compound; space group; case; theory; remark; result
magnesium acetylide; P4_2/mnm; -; HSE06; -; calculated smallest direct gap 4.017 eV
NaLiZnS2; P3m1; -; PBEsol; -; energy of formation -1.09 eV per atom
Sc3Pd2Ag; P4/mmm; -; PBEsol; -; bulk modulus 111 GPa
Fe2Co5Ni; I4/mmm; -; PBEsol; -; net moment 1.68 μB per atom
ZnHgSSe; P3m1; -1.5% biaxial strain in the (10-10) plane; TASK; -; hole mass (harmonic mean over directions) 0.347 m_e
Fe2BiNbO6; R3; -; mBJ; doubtful; hole mass (harmonic mean over directions) 5.865 m_e
Ta2Mn3Al; Cmmm; on the lattice of V2Mn3Al; r2SCAN; -; net moment 0.32 μB per atom
CsCdCoH6; P312; at 6 GPa; HSE06; -; change in volume -13.34 %
LiSeAsS; Cm; +1% biaxial strain in the (100) plane; PBEsol; -; volume 20.0 Å³ per atom
FePd2PtNi4; Pmmm; on the lattice of FeCo2PtNi4; optB86b-vdW; -; net moment 0.74 μB per atom
VTi5C6; C2/m; -; GFN1-xTB (tight binding); -; volume 9.4 Å³ per atom
C4H15B11Br6Sn; P-1; -; r2SCAN+rVV10; -; mean electron mass 0.93 electron masses